Computed values

Compound & Space group & System & Method & Remark & Result \\
\hline
(100) ordered SrCaSi$_{0.5}$Ge$_{0.5}$ surface & Pmn2$_{1}$ & 9.8-Å-thick slab & PBE & - & VBM depth below vacuum 2.8 eV \\
Zn6S2Se3Te & Pm & neutral Zn vacancy (site 1 of 6), 24-atom cell, from the pure elements & PBEsol & doubtful & formation enthalpy 2.5 eV \\
LiAgTa$_{2}$O$_{6}$ & R3 & neutral V$_\text{Ag}$, cell size N$_{atoms}$ = 40 & PBE & - & cell spin magnetic moment 1 μB; largest single-site spin moment (m$_{max}$) 0.146 μB \\
MnFeCo$_{3}$Ni$_{3}$ & P$\bar{4}$m2 & - & AM05 & - & electronic density of states near the Fermi level (within about 0.4 eV) 1.291 states/eV per atom; spin polarization near the Fermi level 1.59 %; largest single-site spin moment (m$_{max}$) 2.551 μB \\